Calculated properties

Within r²SCAN, the RbCuO2(110) surface [Cmcm] (outermost layer Rb, subsurface 2 O) is found to have an outward relaxation of surface Rb atoms relative to the slab center of -0.09 Å. the HoCo2Ge2(001) surface [I4/mmm] (outermost layer half a plane of Ho, subsurface Ge) was studied in r²SCAN (remark: 4f moments left out), where its Co magnetic moment (topmost sites, within atomic spheres) equals 0.98 Bohr magnetons. ScAl3C3 [P6_3/mmc] was studied in r²SCAN, where its energy above the ground-state hull equals 0.0 meV atom⁻¹, its cohesive energy equals 5.87 eV/atom and its D_calc equals 3.32 g/cm3. Within r²SCAN, the (10-12) surface of BaTl2 [P63/mmc] (ending in Tl over Tl and 2 Ba) is found to have a surface energy per unit area of 0.48 J/m2. O_i in V2O3(SeO4)2 [C2/c] (Δμ from equilibrium with the host's decomposition products) was studied in r2SCAN with HSE06 band edges (remark: further charges may be stable), where its formation energy in the +2 charge state with the Fermi level at the valence band maximum equals -2.66 eV, its formation energy in the +1 charge state with the Fermi level at the valence band maximum equals -0.84 eV and its formation energy in the 0 charge state with the Fermi level at the valence band maximum equals 1.02 eV. Within r²SCAN, the BeP2(11-1) surface [C2/c] (outermost layer Be3P3, subsurface BeP5) is found to have a surface energy per unit area of 0.90 J/m2. Within r²SCAN, hexagonal La(OH)3 [P6_3/m] is found to have a minimum O–H interatomic distance of 0.96 Å and a minimum La–O interatomic distance of 2.55 Å. Within r2SCAN+rVV10, the Mn3SbTe3(10-10) surface [P6_3/m] (outermost layer Te, subsurface Sb and, on the other side, outermost layer Mn, subsurface Te) is found to have an average surface energy of the two slab faces of 0.37 J/m2 and a directionally averaged mean tensile surface stress f of 0.4 N/m. Within r²SCAN, the BeSiAsP(001) surface [Cc] (outermost layer half a plane of BeSi, subsurface AsP, from the bulk band edges) is found to have an electron affinity (EA) of 3.66 eV. Within r2SCAN with HSE06 band edges, a vanadium self-interstitial in Sr2VN3 [C2/c] is found to have an unpaired-spin count for q = +5 of 0.00, an unpaired-spin count for q = +4 of 1, an unpaired-spin count for q = +3 of 2 and an unpaired-spin count for q = +2 of 3. Zn_i in HgZn2Te3 [Cc] was studied in r2SCAN+rVV10 with HSE06 band edges (remark: further charges may be stable), where its unpaired-spin count for q = +2 equals 0.00, its unpaired-spin count for q = +1 equals 1 and its unpaired-spin count for q = 0 equals 0.00. the Ir4Ge5(100) surface [P-4c2] (outermost layer Ge, subsurface Ge and 4 Ir, from the bulk band edges) was studied in HSE, where its electron affinity (EA) equals 4.08 eV.